Simulation summary

r2SCAN with hybrid band edges gives the Si–amorphous SrO interface (remark: a learned potential made the glass; this method failed its lab check) an electron barrier of 0.735 eV and a hole barrier of 2.273 eV.

r2SCAN+rVV10 with HSE06 band edges gives the Ga(001) (Cmce)/CaZnF4(001) (I41/a) interface (remark: this method failed a lab check: a barrier's change between two metals on one substrate) an electron barrier of 1.30 eV and a hole barrier of 6.52 eV.

r2SCAN with HSE06 band edges gives a TiSi/Si(100) Schottky junction, with Pt segregated at the interface (remark: this method failed its lab check) an electron barrier of 0.59 eV and a hole barrier of 0.53 eV.

r2SCAN+rVV10 with HSE06 band edges predicts that Fm-3m TbAs(100) on P63/mmc BN(0001) (remark: this method failed a lab check: a barrier's change between two metals on one substrate; 4f levels left out) has an electron barrier of 2.47 eV and a hole barrier of 3.05 eV.

r2SCAN with HSE06 band edges predicts that Tl on AlGaSb2(110) (remark: this method failed a lab check: a barrier's change between two contacts on one III–V crystal; this method failed a lab check: a barrier's change between two nitrides or other such compounds on Si or Ge) has an electron barrier of 0.59 eV and a hole barrier of 0.26 eV.

r2SCAN with hybrid band edges predicts that the GaN–amorphous BaMgO2 interface (remark: a learned potential made the glass; this method failed a lab check: barrier for electrons) has an electron barrier of 1.341 eV.

r2SCAN with HSE06 band edges predicts that YRh5 on c-BN(001) (remark: this method failed its lab check) has an electron barrier of 3.90 eV and a hole barrier of 1.88 eV.

r2SCAN with HSE06 band edges gives TaB2 on 6H-SiC(0001) (remark: this method failed its lab check) an electron barrier of -0.02 eV and a hole barrier of 2.93 eV.

r2SCAN with HSE06 band edges gives a TaSi2/AlN(0001) Schottky junction (remark: this method failed its lab check) an electron barrier of 2.50 eV and a hole barrier of 3.11 eV.

r2SCAN with HSE06 band edges gives a RhSi/ZnTe(001) Schottky junction (remark: this method failed a lab check: a barrier's change between two contacts on one III–V crystal; this method failed a lab check: a barrier's change between two nitrides or other such compounds on Si or Ge) an electron barrier of 1.42 eV and a hole barrier of 0.54 eV.

r2SCAN+rVV10 with HSE06 band edges gives the YF3(001)–Nb(110) interface an electron barrier of 3.34 eV.

r2SCAN with HSE06 band edges predicts that Hf2Ni on AlGaSb2(110) (remark: this method failed its lab check) has an electron barrier of 0.33 eV and a hole barrier of 0.52 eV.

r2SCAN+rVV10 with HSE06 band edges predicts that the TiW(110) (Fd-3m) [bcc (110)]/ScAuSn(110) (F-43m) interface (remark: this method failed a lab check: a barrier's change between two metals on one substrate) has an electron barrier of 0.23 eV and a hole barrier of -0.08 eV.

r2SCAN+rVV10 with HSE06 band edges gives the LuMg(111) (Pm-3m)/ZrCl2(0001) (R3m) interface (remark: this method failed a lab check: a barrier's change between two metals on one substrate) an electron barrier of 0.44 eV and a hole barrier of 0.93 eV.

r2SCAN with HSE06 band edges predicts that a La/In2AsP(001) Schottky junction (remark: this method failed a lab check: a barrier's change between two contacts on one III–V crystal; this method failed a lab check: a barrier's change between two nitrides or other such compounds on Si or Ge) has an electron barrier of -0.45 eV and a hole barrier of 1.20 eV.

r2SCAN with HSE06 band edges predicts that a RhPb2/c-BN(001) Schottky junction (remark: this method failed its lab check) has an electron barrier of 2.47 eV and a hole barrier of 3.32 eV.

r2SCAN with HSE06 band edges gives a PdCoO2/Si(100) Schottky junction (remark: this method failed its lab check) an electron barrier of 0.36 eV and a hole barrier of 0.76 eV.

r2SCAN with HSE06 band edges predicts that NiSi2 on Si(001), with segregated P (remark: this method failed its lab check) has an electron barrier of -0.07 eV and a hole barrier of 1.19 eV.

r2SCAN with HSE06 band edges gives a EuSi2/ZnSe(001) Schottky junction (remark: this method failed a lab check: a barrier's change between two contacts on one III–V crystal; this method failed a lab check: a barrier's change between two nitrides or other such compounds on Si or Ge) an electron barrier of 0.39 eV and a hole barrier of 1.90 eV.

r2SCAN+rVV10 with HSE06 band edges predicts that the TiSi2(111) (Fddd)/Bi2MgO6(100) (P42/mnm) interface (remark: this method failed a lab check: a barrier's change between two metals on one substrate) has an electron barrier of -1.08 eV and a hole barrier of 2.15 eV.

r2SCAN with HSE06 band edges gives a TaNi2/α-Ga2O3(0001) Schottky junction (remark: this method failed its lab check) an electron barrier of 0.38 eV and a hole barrier of 4.24 eV.

As measured, the interface of SiC with ZrO2 has a conduction band offset of 1.6 eV (ZrO2's edge is the higher, film, SiC is 4H polytype). r2SCAN with hybrid band edges gives amorphous ZrO2 on 4H-SiC (remark: a learned potential made the glass; this method failed a lab check: barrier for electrons) an electron barrier of 0.266 eV.

r2SCAN with HSE06 band edges predicts that Nb4N5 on ZnO(000-1) (remark: this method failed its lab check) has an electron barrier of 0.23 eV and a hole barrier of 2.27 eV.

r2SCAN+rVV10 with HSE06 band edges predicts that the LaZn(110) (Pm-3m)/Li3As(0001) (P63/mmc) interface (remark: this method failed a lab check: a barrier's change between two metals on one substrate) has an electron barrier of -0.06 eV and a hole barrier of 1.14 eV.

r2SCAN+rVV10 with HSE06 band edges gives the 1L-TiS3/Cu(111) interface (remark: the sheet didn't stay whole; this method failed a lab check: a barrier's change between two contacts, against spectra) an electron barrier of 0.267 eV and a hole barrier of 0.848 eV.

r2SCAN+rVV10 with HSE06 band edges predicts that the Mg(10-10) (P63/mmc)/BeP2(11-1) (C2/c) interface (remark: this method failed a lab check: a barrier's change between two metals on one substrate) has an electron barrier of 0.59 eV and a hole barrier of 0.96 eV.

r2SCAN with HSE06 band edges gives TiSi on GaP(001) (remark: this method failed a lab check: a barrier's change between two contacts on one III–V crystal; this method failed a lab check: a barrier's change between two nitrides or other such compounds on Si or Ge) an electron barrier of 1.07 eV and a hole barrier of 1.16 eV.

r2SCAN with HSE06 band edges gives a V5Si3/SiGe(100) Schottky junction an electron barrier of 0.68 eV and a hole barrier of 0.36 eV.

r2SCAN+rVV10 with HSE06 band edges gives the 1L-WS2/Mo(110) interface (remark: this method failed a lab check: a barrier's change between two contacts, against spectra) an electron barrier of 0.744 eV and a hole barrier of 1.322 eV.

r2SCAN with HSE06 band edges predicts that an Ag3Sb/diamond(110) Schottky junction (remark: this method failed its lab check) has an electron barrier of 3.89 eV and a hole barrier of 1.41 eV.

r2SCAN+rVV10 with HSE06 band edges predicts that the Ni3Se2(10-11) (R32)/FeGa3(001) (P42/mnm) interface (remark: this method failed a lab check: a barrier's change between two metals on one substrate) has an electron barrier of 0.40 eV and a hole barrier of 0.52 eV.

r2SCAN with HSE06 band edges predicts that a Zr3Cu4Si2/6H-SiC(000-1) Schottky junction (remark: this method failed its lab check) has an electron barrier of 0.57 eV and a hole barrier of 2.34 eV.